Simulation summary

lead metasilicate (PbSiO<sub>3</sub>) (Pnma, No. 62); r2SCAN; magnetization M: 0.00 μ_B/atom
GaAs on Ga3InAs4 at +1% strain, cation first; PBEsol; magnitude of the lattice strain in the barrier layer: 2.90 %
(10-12)-oriented ScHfV<sub>2</sub>Si<sub>2</sub> surface (P-3m1, No. 164); r2SCAN; work function: 3.82 eV
rhombohedral AcCuO₂ (R3̄m, rhombohedral), O interstitial; r2SCAN; O binding energy (one added atom): 0.93 eV; volume occupied by a single inserted O atom: -0.9 Å³; total magnetic moment of the cell with one extra O atom relative to the pristine cell: 0.00 μ_B; unsigned volume change induced by one extra oxygen atom: 0.9 Å³